Simulation summary

Within binary-encounter-Bethe (BEB) theory on Hartree-Fock orbitals with an ωB97M-V threshold, gaseous CCl3O (name: trichloromethoxy radical) (remark: not checked against measurements) is found to have a total electron-impact ionization cross section at 100 eV of 11.1 Å², a total electron-impact ionization cross section at 200 eV of 8.96 Å², a total electron-impact ionization cross section at 500 eV of 5.30 Å² and a total electron-impact ionization cross section at 1000 eV of 3.22 Å².
the surface reaction CH₃CH(CH₂)CH₃* → CH₃CH(CH)CH₃* + H* on the Al-terminated γ-TiAl(110) surface was studied in r²SCAN+rVV10//rev-vdW-DF2 (remark: the same calculation in rev-vdW-DF2 missed its lab check; the slab's lower magnetic state isn't used), where its activation energy (Ea) relative to the adsorbed reactant state equals 0.72 eV.
Within r²SCAN + Landauer transport, C interstitial at the asymmetric 86° (8 -9 1 5)/(4 -3 -1 -15) grain boundary in hcp Ru (ML-potential energy ranking 35 of 84 (1 = lowest energy), solute loading 0.97 atoms per nm²) (remark: this method missed its lab check on pure metals' clean boundaries) is found to have an additional specific resistance due to the solute of 0.053 fΩ m², a specific resistance of 0.867 fΩ m², a mean probability of electron backscattering into the (8 -9 1 5) grain for incidence from that grain of 55.9 %, a mean probability of electron backscattering into the (4 -3 -1 -15) grain for incidence from that grain of 61.5 % and a Landauer conductance divided by cross-sectional area of 0.6774 ×10¹⁵ S/m².
Tc_Si in zinc-blende SiGe (F-43m) (ordered alloy, total magnetic moment 1 μB for q = 0 and 0 μB for q = -1) was studied in DD-r²SCAN, where its acceptor level (0/-1) above Ev equals 0.42 eV and its acceptor level (0/-1) below Ec equals 0.68 eV.
Within r²SCAN+rVV10, a cluster of 3 Rh atoms on TiN(111) where the next N layer is replaced in full by O (remark: an idealized termination; this method missed its lab check; reactions weren't searched for, so a lower one may exist) is found to have an energy of a surface-bond-breaking form relative to the ground-state intact form of -0.33 eV.
Within HSE06 hybrid DFT, F_O in an MIM capacitor (orthorhombic Hf₀.₅Zr₀.₅O₂ insulator, TiN(111) electrodes) (at interface 1, 1.1 Å away from the last atomic plane of the electrode, bonded to 3×Ti and 1×Zr, 6.3×10¹³ cm⁻²) (remark: one site in one model; includes another atom's leaving its site; run without spin) is found to have a Bader electron transfer from the defect to the electrode of 1.20 and a QTAIM atomic charge of F of -0.86 e.
the gas-phase dissociative electron attachment e⁻ + HfMeCl → HfMe + Cl⁻ was studied in CCSD(T)//ωB97X-D3(BJ) (remark: not checked against measurements; spin-contaminated), where its minimum energy thermochemically required for the reaction at 0 K equals 1.61 eV.
cyclo[C(CH₂)CHCHCHCH](ads) on Rh(111) was studied in optB88-vdW//rev-vdW-DF2 (remark: the same calculation in rev-vdW-DF2 missed its lab check on binding energies), where its harmonic-oscillator adsorption free energy at 10 Pa, 200 °C equals -2.12 eV, its harmonic-oscillator adsorption free energy at 10 Pa, 300 °C equals -1.82 eV and its harmonic-oscillator adsorption free energy at 10 Pa, 400 °C equals -1.53 eV.
Hf(OiPr)4 adsorbed on Mo(110), with half a layer of O in threefold hollows (2×1) (molecular adsorption, coverage 0.55 nm⁻²) was studied in vdW-DF2 (remark: not checked against measurements; counts from the monomer, though the vapour can be largely dimers), where its adsorption energy, defined as E(adsorbate/surface) − E(surface) − E(free adsorbate) equals -2.03 eV.
A surface O atom (bonded to 5 Al; 2.2 Å below the adsorbate-free surface's top heavy atom; one of 2 alike) beside intact adsorbed AlEt3 on bare α-Al2O3(0001) (coverage 0.73 per nm²) was studied in r²SCAN ΔSCF on r²SCAN+rVV10 geometries (remark: its lab check passed, but had no case like this; at best metastable, as a reacted form is lower), where its O 1s XPS binding energy referred to the vacuum level of the surface before adsorption and calibrated to a single measured peak equals 535.74 eV, its O 1s chemical shift referenced to the substrate's own O 1s line equals 0.40 eV, its O 1s XPS shift due to initial-state effects, measured from the substrate's own peak equals 0.46 eV and its relaxation contribution to the O 1s chemical shift with respect to the substrate peak equals -0.06 eV.
The C-C pair (interstitial C) in copper (Fm-3m) (108-site cell, d(C–C) = 3.79 Å, 1 host neighbor in common, CN(C–Cu) = 6 for each) was studied in RPBE on rescaled r²SCAN geometries (remark: not checked against measurements), where its Eb (positive if bound) equals 0.125 eV.
An O atom (neighbours Zn at 1.95 Å (which has 4 O), Zn at 1.96 Å (3 O), Zn at 2.05 Å (3 O), In at 2.13 Å (5 O); 3.35 Å from the defect) at an O vacancy (charge 0; the missing O was bonded to 1 In and 2 Zn; nearest metals Zn at 1.6 Å, In at 1.8 Å, Zn at 2.1 Å, Zn at 3.8 Å and In at 4.0 Å) in amorphous InGaZnO4 of low density (5.24 g/cm³) was studied in r2SCAN meta-GGA (remark: not checked against measurements; a learned potential made the glass; with the core hole its sign may differ), where its initial-state O 1s core-level binding energy shift relative to the O average in the defect-free film equals 0.32 eV and its initial-state chemical shift of the O 1s XPS binding energy from the same atom's defect-free value equals 0.42 eV.
The reaction Mo(cht)(CO)3 → Mo(cht)(CO)2* + CO (Mo(cht)(CO)3 = tricarbonyl(cycloheptatriene)molybdenum) at a full inhibitor layer of bis(dimethylamino)dimethylsilane (bound by SiMe2(NMe2)2 + H* → SiC4H12N* + C2H7N; 2.1 per nm²) on a-SiO₂ slab with 4.1 surface OH per nm² (in-plane cell area 1.45 nm²) was studied in r²SCAN+rVV10 (remark: not checked against measurements; one patch of a glass that a learned potential made; other bonds change too; the slab has a lower form), where its ΔEr for forming the adsorbed products from the non-interacting reactants equals 0.95 eV and its reaction energy from the separated reactants to the separated products equals 1.08 eV.
Within CCSD(T)//ωB97X-D3(BJ), the gas-phase dissociative ionization e⁻ + SiEtF2 → SiEtF + F⁺ + 2 e⁻ (remark: not checked against measurements) is found to have a minimum energy thermochemically required for the reaction at 0 K of 22.51 eV.
the TiF₃(PH₃)⁺ + F + 2e⁻ channel in electron ionization of gaseous TiF₄(PH₃) was studied in ωB97M-V//ωB97X-D3(BJ) (remark: not checked against measurements), where its minimum energy thermochemically required for the reaction at 0 K equals 12.80 eV.
Within DLPNO-CCSD(T)/CBS//B3LYP-D4 plus ωB97M-V/SMD solvation, silicon–chlorine bond scission in SiCl₂(OH)-Cl on reaction with HF₂⁻ under aqueous conditions (3 additional explicit water molecules, 1 M etchant, associative mechanism) (remark: this method missed its lab check) is found to have a ΔG‡(25 °C, largest rise from reactants or any earlier minimum) of 36.4 kJ mol⁻¹ and a log10(k_Eyring/s⁻¹) per bond at 25 °C with 1 mol/L etchant of 6.4.
atomic H on the ferromagnetic Co(0001) surface (H at 2.1 at./nm², strongest binding site) was studied in rev-vdW-DF2, where its greatest distance moved by a host atom equals 0.02 Å and its host deformation energy equals 0.01 eV.
N on Ge's site next to interstitial O in diamond-cubic Ge (Fd-3m) (at the measured lattice, charge +1, atom: O with 2 Ge at 1.76 to 1.82 Å, part of the defect) was studied in r2SCAN meta-GGA, where its net Bader charge on O in the ground state equals -1.21 e.
LuPtP (P-6m2) (r2SCAN structure) was studied in DFT (PBEsol) (remark: the lattice has imaginary phonons at 295 K in one or more functionals), where its resistivity–mean free path product for transport along a, constant-λ approximation equals 17.3 ×10⁻¹⁶ Ω m², its c-axis ρ₀λ figure of merit in the constant-mean-free-path approximation equals 13.2 ×10⁻¹⁶ Ω m² and its product of bulk resistivity and electron mean free path ρ0λ (constant λ, conductivity averaged over directions) equals 15.7 ×10⁻¹⁶ Ω m².
electron-attachment-induced dissociation of gaseous CuH into Cu⁻ and a neutral hydrogen atom was studied in CCSD(T)//ωB97X-D3(BJ) (remark: not checked against measurements), where its minimum energy thermochemically required for the reaction at 0 K equals 1.51 eV.
Within r²SCAN+rVV10, a capacitor at V = 0 (film: wurtzite GaN (0001), both electrodes: HfN (111) with Hf termination) (8 cation planes thick, rock-salt HfN strained to fit the film, single domain, planes counted from the interface that the polarization points away from) (remark: not checked against measurements; an interface reacted) is found to have a DOS at the Fermi level in cation layer 7 of 0.056 per eV per cation and a DOS at the Fermi level in cation layer 8 of 0.15 per eV per cation.
Within ωB97X-D3(BJ), the gas-phase ligand exchange HfCl4 + SiH2I2 → HfCl3I + SiH2ClI is found to have a first reactant's reacting Hf–Cl bond length of 2.31 Å, a Mayer bond order of the first reactant's reacting hafnium–chlorine bond of 1.17, a net charge on the Hf atom in reactant 1 by Hirshfeld partitioning of 0.66 e, a d(Si–I) of the reacting bond in the second reactant of 2.41 Å, a Mayer bond order (MBO) of the reactive Si–I bond in the second reactant of 1.18 and a Si Hirshfeld charge (reactant 2) of 0.24 e.
Within HSE06 hybrid DFT, nitrogen substituting for oxygen in amorphous indium gallium zinc oxide (In:Ga:Zn = 3:1:1) (O site with d(O–Zn) = 1.91 Å and d(O–In) = 2.02, 2.03 Å in the defect-free cell) (remark: a learned potential made the glass; not checked against measurements, and a related check on crystals missed; the RPA puts such levels lower in energy; one site in one model) is found to have a transition level (+1/-1) below Ec of 0.47 eV.
A Ga atom (bonded to 4 O; 3.28 Å from the defect) at interstitial H (charge -1; as a hydroxyl; nearest metals Ga at 2.3 Å, Ga at 2.6 Å, Ga at 2.7 Å, In at 2.8 Å and Ga at 3.1 Å) in amorphous indium gallium oxide with an atomic In:Ga ratio of 1:2 was studied in HSE06 on r²SCAN geometries (remark: such values missed their lab check; a learned potential made the glass; metals trap two of the electrons, and in HSE06 such forms are almost never as stable as charge +1; includes a lasting rearrangement of the glass), where its ⁷¹Ga quadrupolar coupling constant C_Q equals 19.3 MHz.